{"compound": "amorphous In-Ga-Zn oxide (In:Ga:Zn = 2:3:1)", "system": "O atom (bonded to 2 Ga and 1 Zn; 3.61 Å from the defect) at an O vacancy holding two H (charge +2; as one H on metal and a hydroxyl; the missing O was bonded to 2 In and 2 Ga; nearest metals Ga at 1.9 Å, Ga at 2.4 Å, In at 2.5 Å, In at 3.0 Å and In at 3.4 Å)", "method": "DFT (r2SCAN)", "remark": "not checked against measurements; a learned potential made the glass; without the cell's charged background, about 0.2 eV higher per unit of positive charge; with the core hole its sign may differ", "initial-state oxygen 1s core-electron binding energy minus its mean value in the film without defects [eV]": 0.09, "initial-state oxygen 1s core-electron binding energy minus that of the same atom without the defect [eV]": 0.23}
{"compound": "In-Ga-Zn oxide (amorphous, 2:1:3 metal atomic ratio)", "system": "O atom (bonded to 1 In, 1 Ga and 2 Zn; 3.22 Å from the defect) at an O vacancy (charge 0; the missing O was bonded to 2 In and 1 Zn; nearest metals Zn at 1.3 Å, In at 2.1 Å, In at 2.2 Å, Ga at 2.9 Å and Ga at 3.0 Å)", "method": "LAK on r2SCAN geometries", "remark": "such values missed their lab check; a learned potential made the glass", "¹⁷O C_Q [MHz]": 2.07}
{"compound": "cubic yttrium(III) oxide", "system": "vacancy–nitrogen defect pair (Va_Y–N_O), charge 0, spin 1, on the Y site with 6 O at a mean 2.28 Å, about C1 symmetry, nucleus: O with 1 N at 1.26 Å and 2 Y at 2.61 to 2.63 Å, 1.26 Å from the atom with the most spin", "method": "r2SCAN on HSE06 geometries", "quadrupolar coupling constant χ of oxygen-17 [MHz]": -8.06, "spin-up minus spin-down electron count in the atom's Voronoi cell [electrons]": 0.549}
{"compound": "O_i in a-In-Ga-O (In:Ga = 1:1)", "method": "DD-PBE0", "remark": "a learned potential made the glass; not checked against measurements; it may sooner change its charge at most sites; a lower hop is often missed", "standard deviation over sites of the lowest single-hop barrier (charge 0, the O-O bond passes to another pair of O) [eV]": 0.27}
{"compound": "Si diffusion along the coincidence interface of Mo(110) with β-Si3N4(0001)", "system": "matched at 15:2 surface cells, rotated by 19.5°, Si3N4 strained by 3.6% and 1.5%", "method": "DFT (r2SCAN)", "remark": "this method missed its lab check; an idealized interface", "substitutional Si energy relative to the most stable Si site there [eV]": 0.00, "substitutional silicon–molybdenum vacancy pair energy relative to the most stable silicon state there [eV]": 0.79, "relative stability of the Si interstitial/interstitialcy (energy above the lowest-energy Si state there) [eV]": 0.65}
{"compound": "gallium(III) nitride", "system": "ruthenium at the gallium position, charge +2, spin 1/2, about Cs symmetry, nucleus: N with 1 Ru at 1.93 Å and 3 Ga at 2.02 to 2.03 Å, 1.93 Å from the atom with the most spin", "method": "hybrid DFT (HSE06)", "¹⁴N Fermi contact hyperfine constant [MHz]": 0.59, "¹⁴N anisotropic hyperfine constant b (A∥ = a + 2b) [MHz]": 4.19, "¹⁴N nuclear quadrupole coupling constant [MHz]": 1.71, "EFG asymmetry (V_xx − V_yy)/V_zz": 0.70, "spin-up minus spin-down electron count in the atom's Voronoi cell [electrons]": 0.057, "N_s↑ − N_s↓ in the atom's PAW sphere [electrons]": 0.001}
{"compound": "gas-phase dissociative electron attachment e⁻ + Ru(NH2)(hfac)(CO)2 → Ru(hfac)(CO)2 + NH2⁻", "system": "hfac: hexafluoroacetylacetonato", "method": "B2GP-PLYP-D3(BJ)//ωB97X-D3(BJ)", "remark": "not checked against measurements", "thermodynamic threshold (T = 0 K) [eV]": 1.59}
{"compound": "one Cs atom on free-standing monolayer 1H-WS2 with a vacancy of one W and all its six S neighbours", "system": "at the transition state for passing through", "method": "r2SCAN+rVV10", "distance of the atom from the monolayer mid-plane [angstrom]": 0.76, "Bader charge of Cs [e]": 0.60, "m_Hirshfeld(Cs) [μB]": 0.07, "total magnetization [μB]": 1, "minimum Cs–W separation [angstrom]": 3.29, "minimum Cs–S separation [angstrom]": 3.44}
{"compound": "Si(111), with one Cl on each top Si atom", "system": "one impact of a neutral 25 eV Ar atom, incident along the normal, on a line that passes 1.72 Å from Cl 2.1 Å above the top and 1.72 Å from Si at the top, slab at 0 K, at the moment of the greatest force on the projectile", "method": "RPBE on r2SCAN geometries", "remark": "not checked against measurements; one trajectory, not a mean", "potential energy V (zero for the slab at rest with the projectile far away) [eV]": 13.69}
{"compound": "the reaction NH3* → NH2* + H* on Mo(321) precovered with 2.4 (Cp) per nm²", "system": "1.67 nm² cell", "method": "harmonic transition-state theory on optB88-vdW//rev-vdW-DF2", "remark": "the same calculation in rev-vdW-DF2 missed its lab check on clean surfaces' barriers; the layer has a lower arrangement that the search missed; any barrier to entering the layer is left out", "base-10 logarithm of the reaction probability per incident gas molecule at 300 °C, if not blocked by the layer": -2.8}
{"compound": "Ru2Al3", "space_group": "I4/mmm", "system": "P trapped at a vacancy of Al, lowest-energy Al site", "method": "PBEsol on rescaled r2SCAN geometries", "remark": "not checked against measurements", "common logarithm of the vacancy content per matrix atom that puts half of the P in P–vacancy complexes at 100 °C": -80.4, "common logarithm of the vacancy content per matrix atom that puts half of the P in P–vacancy complexes at 400 °C": -44.9, "common logarithm of the vacancy content per matrix atom that puts half of the P in P–vacancy complexes at 800 °C": -28.5}
{"compound": "aluminium", "space_group": "Fm-3m", "system": "cleavage through a sheet of Ni on Al sites in the (111) plane, 3.63 Ni atoms/nm² (1 per 4 primitive surface cells), charge-neutral supercell, cleaved between atomic layers 2.30 Å apart", "method": "PBEsol on rescaled r2SCAN geometries", "remark": "not checked against measurements", "change in unrelaxed cleavage energy per Ni atom with respect to the pristine crystal [eV]": 0.50, "rigid-block cohesive strength estimated at the separation of maximum traction in r2SCAN [GPa]": 14.7, "relative change in cohesive strength vs. the pure crystal (estimated at the r2SCAN peak-stress separation) [%]": 20.9}
{"compound": "α-quartz silicon dioxide", "space_group": "P3221", "system": "carbon–aluminum defect pair (C_Si–Al_Si), net magnetization 2 μB (q = +1), 1 μB (q = 0)", "method": "hybrid DFT (HSE06)", "remark": "such energies were too low in their lab check", "vertical emission energy for recombination of a conduction band electron with the defect in charge state +1 [eV]": 6.02, "vertical optical ionization energy, hole to the valence band, initial charge state +1 [eV]": 1.81}
{"compound": "bare MgO(100) modified by 2:1 F-for-O replacement (5.7/nm²)", "system": "recoil ejection of MgF from the surface, one trajectory at a recoil energy of 16.85 eV, collective outward-normal kick to MgF including bridging ligands, 1 Mg-O, 3 Mg-F and 2 F-Mg surface bonds, Mg 0.16 Å below the highest atom, 1.41 nm² cell, 0 K", "method": "r2SCAN molecular dynamics", "z(50.87 fs) − z(0) for MgF [angstrom]": 3.51, "z(61.46 fs) − z(0) for MgF [angstrom]": 4.01, "z(73.65 fs) − z(0) for MgF [angstrom]": 4.51, "z(89.45 fs) − z(0) for MgF [angstrom]": 5.05, "z(108.72 fs) − z(0) for MgF [angstrom]": 5.55, "z(131.62 fs) − z(0) for MgF [angstrom]": 6.03}
{"compound": "the gas-phase protolysis BBr(OH)2 + H2O → B(OH)3 + HBr", "method": "transition-state theory with Eckart tunneling on PBE0-D3(BJ)//ωB97X-D3(BJ)", "remark": "the same calculation in ωB97M-V missed its lab check on rates", "log10 of the bimolecular rate constant in cm³/(molecule·s) at 100 °C (high-pressure limit)": -17.3, "log10 of the bimolecular rate constant in cm³/(molecule·s) at 200 °C (high-pressure limit)": -16.4, "log10 of the bimolecular rate constant in cm³/(molecule·s) at 300 °C (high-pressure limit)": -15.8, "log10 of the bimolecular rate constant in cm³/(molecule·s) at 400 °C (high-pressure limit)": -15.4}
{"compound": "aluminium nitride", "system": "manganese at the aluminum position, net magnetization 3 μB (q = +1), 4 μB (q = 0)", "method": "HISS + one-dimensional multiphonon theory with HSE06 coupling", "remark": "from an extrapolated curve; other routes probably dominate; such values missed their lab check badly, and real capture can be far faster", "σ_p (direct multiphonon, 300 K, q = 0) [cm²]": 3.3e-19}
{"compound": "tetragonal HfO2 (P42/nmc) doped with carbon on 1.56% of the anion sites, charge-balanced by oxygen vacancies on 1.56% of the O sites", "system": "Hf32CO62 supercell, zero stress", "method": "DFT (r2SCAN)", "remark": "the same calculation in r2SCAN+rVV10 missed its lab check; the tetragonal cell is distorted, and is tetragonal only on average", "relative energy with respect to the ferroelectric Pca2_1 phase [meV per formula unit]": 40.5}
{"compound": "surface step AlH3Cl* + NiCl* → AlH2Cl* + NiHCl* on the aluminum-terminated (10-11) face of Ni2Al3", "method": "harmonic transition-state theory on RPBE//rev-vdW-DF2", "log₁₀(k_1/s⁻¹), forward step, per site with θ = 1 for each adsorbed reactant, T = 200 °C": 7.7, "log₁₀(k_1/s⁻¹), forward step, per site with θ = 1 for each adsorbed reactant, T = 300 °C": 8.7, "log₁₀(k_1/s⁻¹), forward step, per site with θ = 1 for each adsorbed reactant, T = 400 °C": 9.3, "log10 of the reverse rate coefficient in s⁻¹ per surface site at 300 °C, for unit coverages of the reacting species": 8.9}
{"compound": "ordered Ga0.875Al0.125As", "space_group": "F-43m", "system": "magnesium interstitial defect, chemically ordered alloy, growth conditions giving the lowest formation energy, Δμ(Mg) = -0.72 eV with respect to elemental Mg", "method": "r2SCAN with HSE06 band edges + a hydrogenic model with r2SCAN's band mass", "remark": "a lower state may be missing; not checked against measurements", "ΔE_f(q = +1) with the Fermi energy at the VBM [eV]": 1.94, "ΔE_f(q = 0) with the Fermi energy at the VBM [eV]": 3.42}
{"compound": "tantalum disilicide", "space_group": "P6222", "system": "free-standing 0.78 nm thick (10-11) film, [1-210] transport at 300 K, 20-atomic-layer slab with two Si-terminated surfaces, each cleaved 0.67 Å above the underlying Si layer, from projections onto atom-centered spheres", "method": "DFT (r2SCAN)", "ballistic conductance projected onto layer 1 from the top (Si), normalised to the total [%]": 3.1, "ballistic conductance projected onto layer 2 from the top (Si), normalised to the total [%]": 3.2, "ballistic conductance projected onto layer 3 from the top (Si), normalised to the total [%]": 6.1, "ballistic conductance projected onto layer 4 from the top (Si), normalised to the total [%]": 2.5, "ballistic conductance projected onto layer 5 from the top (Ta), normalised to the total [%]": 15.3, "ballistic conductance projected onto layer 6 from the top (Ta), normalised to the total [%]": 12.1}
{"compound": "gaseous SiH2(SMe)", "system": "name: dihydrido(methanethiolato)silicon", "method": "binary-encounter-Bethe (BEB) theory on G0W0 levels//ωB97X-D3(BJ)", "remark": "not checked against measurements", "incident electron energy at maximum ionization cross section [eV]": 60}
{"compound": "β-Si3N4(0001) with 6.0 NH2 and 6.0 NH per nm²", "system": "C atom (in a molecule with no bond to the surface; bonded to 2 O and C) of intact adsorbed EtCOOH, coverage 0.67 per nm²", "method": "r2SCAN on r2SCAN+rVV10 geometries", "Bader effective charge of carbon in the ground state [e]": 1.64}
{"compound": "CoH(PF3)4* ⟶ CoH(PF3)3* + PF3* on Co/Si-terminated CoSi(100) with a prior PF3 areal density of 2.6 per nm²", "system": "surface cell area 1.56 nm²", "method": "rev-vdW-DF2", "remark": "this method missed its lab check on clean surfaces' barriers; an earlier saddle may be higher", "E_a from the adsorbed reactant [eV]": 0.10}
{"compound": "an O vacancy holding one H in amorphous In-Sn oxide (In:Sn = 5:1)", "system": "mean over sites", "method": "hybrid DFT (HSE06)", "remark": "a learned potential made the glass; not checked against measurements; in r2SCAN it would probably ionise first at some sites", "minimum barrier for a single hop converting M–H to hydroxyl, q = +1 [eV]": 1.18}